Calculated properties

compound  space group  case  theory  result  expt.
Nb4CNS2  P-3m1  (11-20) surface, 8.3 Å film  MACE-MPA-0 (machine-learned potential)  surface energy 1.4 J m-2  -
TiVO₄  #119  (100) surface, 3.8 Å thin film  PBE  magnetic moment 0.2 Bohr magnetons per atom  -
TiSnO₄  #31  (100) surface, 7.7 Å thin film  PBEsol  CBM depth below vacuum 4.7 eV  -
cubic AlAs  -  (110) surface, 10.1 Å thin film  PBE  ionization potential 5.3 eV  AlAs (F-43m): ionisation energy = 6 eV
Bi₃Se₄  #166  sheet, 1-layer  PBE+D3(BJ)  ⟨dNN⟩ 2.904 Å; thickness between the outermost atoms 10.04 Å; lattice parameter a 4.291 Å  -
CoZn₃O₄  #6  -  PBE  max. atomic spin moment ms 2.455 μ_B  -
cubic spinel ZnGa₂O₄  -  -  HSE06@PBE  computed largest spacing between adjacent energy levels near the Fermi level 4.293 eV; computed energy gap between occupied and unoccupied states 4.293 eV  -
TaMoTe₄  #187  neutral tellurium-on-molybdenum antisite defect (Te_Mo), 24-atom supercell, referenced to the pure elements  rev-vdW-DF2  formation energy 3.6 eV  -
ordered In₀.₈Al₀.₂P₀.₆Sb₀.₄  #8  neutral missing phosphorus atom (V_P) (site 2 of 3), 30-atom supercell, referenced to the pure elements  r2SCAN  formation energy 3.0 eV  -
InAl3O6  R3  -  GW (G0W0@PBE)  computed band gap 5.8 eV  -
OsSb2  Pnnm  (100) surface, 6.0 Å film  SevenNet-0 (machine-learned potential)  surface energy 1.5 J m-2  -
TiMo₅  #10  -  PBE  ΔEf -0.1 eV atom⁻¹  -
GeP3  R-3m  neutral Ge-on-P antisite, 32-atom cell  PBE  electronic density of states near the Fermi level (within about 0.4 eV) 0.220 states/eV per atom  -
ordered Ga₀.₄Al₀.₆P₀.₄As₀.₆  #44  (100) surface, 8.0 Å thin film  HSE06@PBE  computed direct gap Eg,dir 1.883 eV  -
MgZn₂S₃  #8  neutral missing zinc atom (V_Zn) (site 2 of 4), 36-atom supercell, referenced to the pure elements  PBE  formation energy 4.3 eV  -
Fe₂GaN  #4  -  PET-OMat-S (machine-learned potential)  wavenumber of the lowest-lying optical phonon at the Brillouin zone centre (negative if imaginary) 79.65 1/cm  -
RuCu₂Al₆  #164  substitutional nickel on the copper site (Ni_Cu), substitution level 1/8  PBEsol  electronic density of states near the Fermi level (within about 0.4 eV) 0.392 states/eV per atom  -
PbCdSnTe3  Cm  -  PBEsol  V/N 30 Å3/atom  -
D022-TiGa3  I4/mmm  (100) surface, 7.5 Å film  LDA  electron work function 4.6 eV  -
Li3Ag3Sn2  Pmmm  Zn substituting for Ag (site 1 of 3), 16.7% Zn  PBEsol  electronic density of states near the Fermi level (within about 0.4 eV) 0.310 states/eV per atom  -
Fe3Ni  Cmmm  (010) surface, 3.9 Å film  PBEsol  ⟨dNN⟩ 2.375 Å; distance between the top and bottom atomic planes of the slab 1.914 Å; shortest interatomic distance 2.327 Å  -
TiO₂  #62  (010) surface, 9.4 Å thin film  PBE  surface energy 0.5 J m-2  TiO2 (rutile, P42/mnm): mean surface energy = 2.2 J/m² (surface enthalpy)
TiGe₂O₆  #21  -  MACE-MPA-0 (machine-learned potential)  V/N 18 Å3/atom  -
ordered Ba₂MgInSi₀.₅Ge₁.₅  #42  -  r2SCAN  electronic density of states near the Fermi level (within about 0.4 eV) 0.417 states/eV per atom; mixing energy relative to Ba₂MgInGe₂ and Ba₂MgInSi₂ in the Pmm2 structure 1.424 meV per atom  -
Ti3Ni3CdSi2  Amm2  -  MACE-MPA-0 (machine-learned potential)  GH 35.67 GPa; Young's modulus (Voigt–Reuss–Hill average) 98.23 GPa; highest Gamma-point phonon wavenumber of the calculated cell 315.1 1/cm  -
Nb₂WCN₂  #156  substitutional sulfur on the nitrogen site (S_N) (next to 6 Nb), substitution level 1/8  r2SCAN  electronic density of states near the Fermi level (within about 0.4 eV) 0.121 states/eV per atom  -
PbI₂  #136  -  PBEsol  lattice parameter a 7.545 Å; lattice parameter c 4.730 Å; volumetric mass density 5.687 g/cm³; ⟨dNN⟩ 3.191 Å; shortest interatomic distance 3.191 Å  PbI2 (hexagonal, layered, P-3m1): density = 6.2 g/cm³
Al2GaAs3  P3m1  -  MACE-MPA-0 (machine-learned potential)  V/N 23 Å3/atom  -
PbSn₄SeTe₄  #107  (110) surface, 12.8 Å thin film  r2SCAN  CBM depth below vacuum 3.6 eV  -
AuPdSn2  -  (11-20) film, about 8 Å thick, with Pb for the outermost Sn  PBEsol  electron work function 4.2 eV  -
Bi₂SO₅  #39  neutral interstitial oxygen (Oᵢ), simulation box of 32 atoms  HSE06@PBE  computed largest spacing between adjacent energy levels near the Fermi level 2.808 eV; computed energy gap between occupied and unoccupied states 2.808 eV  -
Fe₂AsCl  #99  sheet, thickness of 3 layers  rev-vdW-DF2  ⟨dNN⟩ 2.425 Å; thickness between the outermost atoms 15.51 Å; mean layer spacing 6.033 Å  -